Computed values

* adsorbate-free rutile-type TiO2(110), ordered monolayer of the amine C12H27N (R-NH2 → RNH2*, R = dodecyl), 1-molecule cell, 2.61 molecules/nm²: rev-vdW-DF2 (remark: this kind of calculation missed its lab check; sensitive to the slab's thickness) monolayer thickness (from the uncoated surface's top atom to the molecules', not counting H) 7.8 Å
* bare Al(111), ordered monolayer of the phosphonic acid C11H25O3P (R-PO(OH)2 → RPO3H* + ½ H2, R = undecyl), 4.84 molecules per nm², 1 per cell: rev-vdW-DF2 (remark: this kind of calculation missed its lab check) monolayer thickness (from the uncoated surface's top atom to the molecules', not counting H) 14.9 Å
* clean monoclinic ZrO2(-111), ordered monolayer of C6H6O (R-OH → RO* + H*, R = phenyl, H* on a surface anion), 2-molecule cell, 4.51 molecules/nm²: rev-vdW-DF2 (remark: this kind of calculation missed its lab check) monolayer thickness (from the uncoated surface's top atom to the molecules', not counting H) 4.6 Å
* pristine Ni(111), ordered monolayer of the phosphonic acid C7H9O3P (R-PO(OH)2 → RPO3H* + ½ H2, R = benzyl), 2-molecule cell, 4.81 molecules/nm²: rev-vdW-DF2 (remark: this kind of calculation missed its lab check) monolayer thickness (from the uncoated surface's top atom to the molecules', not counting H) 8.3 Å
* pristine Co(0001), ordered monolayer of the thiol C11H22S (R-SH → RS* + ½ H2, R = undec-10-enyl), 1-molecule cell, 4.76 molecules/nm²: rev-vdW-DF2 (remark: this kind of calculation missed its lab check) monolayer thickness (from the uncoated surface's top atom to the molecules', not counting H) 13.4 Å
* pristine Mo(110), ordered monolayer of the sulfonic acid C6H6O3S (R-SO3H → RSO3* + ½ H2, R = phenyl), 2-molecule cell, 4.09 molecules/nm²: rev-vdW-DF2 (remark: this kind of calculation missed its lab check) monolayer thickness (from the uncoated surface's top atom to the molecules', not counting H) 7.2 Å
* clean tetragonal W2N(001) with the β-Mo2N structure, ordered monolayer of the thiol C4H10S (R-SH → RS* + ½ H2, R = butyl), 1-molecule cell, 5.46 molecules/nm²: rev-vdW-DF2 (remark: this kind of calculation missed its lab check) monolayer thickness (from the uncoated surface's top atom to the molecules', not counting H) 6.5 Å
* pristine Nb(110), ordered monolayer of the carboxylic acid C9H18O2 (R-COOH → RCOO* + ½ H2, R = octyl), 1-molecule cell, 4.34 molecules/nm²: rev-vdW-DF2 (remark: this kind of calculation missed its lab check; a carboxylate has bent over, and binds through its carbon too) monolayer thickness (from the uncoated surface's top atom to the molecules', not counting H) 9.9 Å
* uncoated wurtzite-phase ZnO (10-10), ordered monolayer of the sulfonic acid C6H6O3S (R-SO3H → RSO3* + H*, R = phenyl, H* on a surface anion), 2-molecule cell, 3.98 molecules/nm²: rev-vdW-DF2 (remark: this kind of calculation missed its lab check) monolayer thickness (from the uncoated surface's top atom to the molecules', not counting H) 6.5 Å
* pristine W(110), ordered monolayer of the thiol C18H38S (R-SH → RS* + ½ H2, R = octadecyl), 1-molecule cell, 4.72 molecules/nm²: rev-vdW-DF2 (remark: this kind of calculation missed its lab check) monolayer thickness (from the uncoated surface's top atom to the molecules', not counting H) 21.0 Å
* bare RuO2(110), ordered monolayer of the amine C8H19N (R-NH2 → RNH2*, R = octyl), 2.55 molecules per nm², 1 per cell: rev-vdW-DF2 (remark: this kind of calculation missed its lab check; r2SCAN+rVV10's magnetism here may be an artefact; without spin, though the layer may be magnetic) monolayer thickness (from the uncoated surface's top atom to the molecules', not counting H) 5.3 Å
* diamond(111), with one H on each top C atom, ordered monolayer of the alkyne C20H38 (C-H* + R-C≡CH → C-CH=CHR*, R = octadecyl), 3.65 molecules per nm², 1 per cell: rev-vdW-DF2 (remark: this kind of calculation missed its lab check) monolayer thickness (from the uncoated surface's top atom to the molecules', not counting H) 17.4 Å
* hydroxylated monoclinic HfO2(-111), with 2.3 terminal OH and 2.3 bridging OH per nm², ordered monolayer of the aminosilane C22H49NSi (O-H* + R-SiMe2(NMe2) → O-SiMe2R* + HNMe2, R = octadecyl), 2.29 molecules per nm², 1 per cell: rev-vdW-DF2 (remark: this kind of calculation missed its lab check) monolayer thickness (from the uncoated surface's top atom to the molecules', not counting H) 11.3 Å
* adsorbate-free rutile-type GeO2(110), ordered monolayer of the carboxylic acid C19H38O2 (R-COOH → RCOO* + H*, R = octadecyl, H* on a surface anion), 2-molecule cell, 3.74 molecules/nm²: rev-vdW-DF2 (remark: this kind of calculation missed its lab check; sensitive to the slab's thickness) monolayer thickness (from the uncoated surface's top atom to the molecules', not counting H) 16.7 Å
* pristine Ir(111), ordered monolayer of the thiol C2H6S (R-SH → RS* + ½ H2, R = ethyl), 2-molecule cell, 4.49 molecules/nm²: rev-vdW-DF2 (remark: this kind of calculation missed its lab check) monolayer thickness (from the uncoated surface's top atom to the molecules', not counting H) 4.0 Å
* bare Re(0001), ordered monolayer of the phosphonic acid C12H27O3P (R-PO(OH)2 → RPO3H* + ½ H2, R = dodecyl), 4.36 molecules per nm², 2 per cell: rev-vdW-DF2 (remark: this kind of calculation missed its lab check) monolayer thickness (from the uncoated surface's top atom to the molecules', not counting H) 14.7 Å